Calculated properties

| crystal | case | functional | remark | absolute height of the 1st of 3 peaks in the oxygen K-edge absorption spectrum [Mb] | σ_abs at O K-edge peak 2 of 3 [Mb] | O K-edge absorption cross section at the 3rd of 3 peaks [Mb] |
|---|---|---|---|---|---|---|
| InGaZnO₄ in the amorphous phase | O atom (neighbours Ga at 1.86 Å (which has 4 O), Zn at 1.97 Å (3 O), In at 2.06 Å (5 O); 2.23 Å from the defect) at an O vacancy (charge 0; the missing O was bonded to 2 Ga and 1 Zn; nearest metals In at 2.1 Å, Zn at 2.1 Å, Ga at 2.2 Å, Ga at 2.9 Å and In at 3.2 Å), convolved with a 1 eV broadening function, energies calibrated on the observed peak of ZnO | r²SCAN with half a core hole | not checked against measurements; a learned potential made the glass | 0.84 | 1.34 | 0.38 |